[r²SCAN+rVV10 shifted to the HSE06 gap] K3Na2I5 (Immm): long-wavelength refractive index = 1.77, high-frequency relative permittivity = 3.13, n(589 nm) = 1.81, long-wavelength birefringence = 0.003, Δn(589 nm) = 0.003, Abbe number (νd) = 26
[r²SCAN] SrLa2In6 (P6/mmm): elastic tensor component C11 = 107 GPa, elastic tensor component C12 = 30.6 GPa, elastic tensor component C13 = 36.6 GPa, elastic tensor component C33 = 46.7 GPa, elastic tensor component C44 = 41.9 GPa
[r²SCAN] V6ReOs (P4/mmm): spectral position of the reflectivity minimum = 440 nm, reflectivity at the dip wavelength = 53 %
[r²SCAN+U] NaLiMnO3 (C2/m): ΔEf = -2.07 eV/atom